Calculated properties

1. Nb3CuAg intermetallic [#107]: MS1 (remark: doubtful: it includes the strain energy of another functional's geometry) E_mix (ref. Nb3Cu2 and Nb3Ag2, both I4/mmm) 9.017 meV per atom